Simulation summary

IrFe4Zr5 in P4/mmm, tetragonal | r²SCAN | interband part of Im ε(ω) at a photon energy of 0.5 eV 91 | interband part of Im ε(ω) at a photon energy of 0.75 eV 32 | interband part of Im ε(ω) at a photon energy of 1 eV 26 | interband part of Im ε(ω) at a photon energy of 1.25 eV 26 | interband part of Im ε(ω) at a photon energy of 1.5 eV 24 | interband part of Im ε(ω) at a photon energy of 2 eV 19
Zn3RuHf4 in P4/mmm, tetragonal | r²SCAN | interband part of Im ε(ω) at a photon energy of 3 eV 15 | interband part of Im ε(ω) at a photon energy of 5 eV 10